Calculated properties

Task: estimate the r2SCAN result for triclinic HoWO$_4$Br (P$\bar{1}$) (remark: 4f moments left out).
Answer: magnetic moment per atom 0.00 μ_B/atom

Task: estimate the r2SCAN result for orthorhombic NaBaCuSe$_2$ (Fddd).
Answer: magnetic moment per atom 0.00 μ_B/atom

Q: What does r2SCAN give for orthorhombic Pt$_{11}$Ge$_6$ (C222)?
A: The magnetic moment per atom is 0.00 μ_B/atom.

Q: What does r2SCAN+rVV10 give for K8Hg3CdTe4 (Pm-3m)?
A: The magnetic moment per atom is 0.00 μ_B/atom.

Q: What does r2SCAN give for cubic Ca$_3$SbN (Pm$\bar{3}$m)?
A: The magnetic moment per atom is 0.00 μ_B/atom.

Q: What does r2SCAN+rVV10 give for monoclinic Sr$_2$Cd$_2$As$_3$ (C2/m)?
A: The magnetic moment per atom is 0.00 μ_B/atom.

Q: What does r2SCAN give for rhombohedral CeTh$_3$O$_8$ (R$\bar{3}$m)?
A: The magnetic moment per atom is 0.00 μ_B/atom.

Q: What does r2SCAN give for Pd4TlSb12 (Im-3)?
A: The magnetic moment per atom is 0.00 μ_B/atom.

Q: What does HSE06+D3 give for hexagonal GaTe (P63/mmc)?
A: The magnetic moment per atom is 0.00 μ_B/atom.

Q: What does r2SCAN give for orthorhombic WMn$_2$B$_4$ (Immm)?
A: The magnetic moment per atom is 0.60 μ_B/atom.

Q: What does r2SCAN+rVV10 give for Cu3Ag17 (P1)?
A: The magnetic moment per atom is 0.00 μ_B/atom.

Task: estimate the r2SCAN+rVV10 result for triclinic CsRbPtGe$_2$ (P$\bar{1}$).
Answer: magnetic moment per atom 0.00 μ_B/atom

Task: estimate the r2SCAN result for Ir2InGa2 (Pcca).
Answer: magnetic moment per atom 0.00 μ_B/atom

Q: What does r2SCANh give for Bi3Ge5O12(BO3)(TeO3) (P1)?
A: The magnetic moment per atom is 0.00 μ_B/atom.

Q: What does PBEsol give for Sc3SbO7 (C2221)?
A: The magnetic moment per atom is 0.00 μ_B/atom.

Q: What does HSEsol give for orthorhombic K$_{40}$Cu$_7$GaO$_{16}$Se$_8$ (Imm2)?
A: The magnetic moment per atom is 0.00 μ_B/atom.

Q: What does r2SCAN give for KLiMgTe2 (P21/c)?
A: The magnetic moment per atom is 0.00 μ_B/atom.

Q: What does r2SCAN give for Ir2SnSb4Te (Pnnm)?
A: The magnetic moment per atom is 0.00 μ_B/atom.

Task: estimate the r2SCAN+rVV10 result for Cs2Na (P63/mmc).
Answer: magnetic moment per atom 0.02 μ_B/atom

Q: What does rev-vdW-DF2 give for tetragonal YAgS$_4$ (P4/nbm)?
A: The magnetic moment per atom is 0.00 μ_B/atom.

Q: What does r2SCAN give for Cu2FeSiS4 (Pmn21)?
A: The magnetic moment per atom is 0.00 μ_B/atom.

Task: estimate the r2SCAN result for hexagonal Tb$_5$ZrN$_6$ (P6$_3$/mmc) (remark: 4f moments left out; the magnetic order is undecided).
Answer: magnetic moment per atom 0.00 μ_B/atom

Task: estimate the r2SCAN+rVV10 result for LiMg3InO5 (Cmcm).
Answer: magnetic moment per atom 0.00 μ_B/atom

Task: estimate the r2SCAN+rVV10 result for tetragonal TiV$_2$MoO$_{10}$ (P4/n).
Answer: magnetic moment per atom 0.00 μ_B/atom